Computed values

1. MoMgCa₂O₆ in P2₁/c: an optimally tuned hybrid with spin-orbit coupling theoretical band gap 4.55 eV
2. Ca₂SrN₂ in P-3m1: GGA-PBEsol theoretical band gap 1.65 eV
3. Al₃LiCs₂F₁₂ in P4₃32: r2SCAN0 theoretical band gap 10.86 eV
4. GaMgSiN₃ in Cc: HSE theoretical band gap 4.92 eV
5. Ba₃Si₂As₄ in C2/c: HSE theoretical band gap 1.33 eV
6. RuAs₂Te in P-1: HSE theoretical band gap 0.50 eV
7. PdRb₂Sb₂ in Cmcm: HSE theoretical band gap 1.27 eV
8. HgTl₄Te₃ in I222: HSE theoretical band gap 0.51 eV
9. Mg₅B₆O₁₄ in P-1: PBE0 theoretical band gap 7.80 eV
10. Al₂ZnS₄ in Pc: HSE theoretical band gap 4.48 eV; vs experimental value: Al2ZnS4 (layered hexagonal): band gap = 4.36 eV
11. MnLiO₄ in Cmcm: r2SCAN+U theoretical band gap 1.68 eV
12. Li7AlSi in P3m1: GGA-PBE theoretical band gap 0.00 eV
13. Sc₂BiCsSe₆ in Cm: HSE06+D3 theoretical band gap 1.73 eV
14. HgAgCsS₂ in I-4m2: r²SCAN theoretical band gap 0.74 eV
15. AgBa₂O₂Cl in R-3m: HSE theoretical band gap 4.03 eV
16. AlScO₃ in P6₃/mmc: r2SCAN+U theoretical band gap 4.58 eV
17. Cu₂CsAs in Fd-3m: HSE theoretical band gap 2.04 eV
18. MnKBr₃ in Pnma: r2SCAN+U+rVV10 theoretical band gap 3.98 eV
19. Mn₃LiO₄ in Immm: r2SCAN+U theoretical band gap 0.00 eV
20. ReCaNaC₂ in Pnma: r²SCAN theoretical band gap 0.00 eV
21. Cu₃DyS₃ in R-3: r²SCAN (remark: 4f levels left out) theoretical band gap 1.53 eV; vs experimental value: Cu3DyS3 (trigonal, P-3): band gap = 1.6 eV (conductivity)
22. ScPdO₂ in P6₃/mmc: r²SCAN theoretical band gap 0.00 eV
23. Cs₄Ge₃Br₁₂ in R-3m: HSE theoretical band gap 1.01 eV
24. SnCaSr₂Se₄ in Cm: HSE theoretical band gap 1.08 eV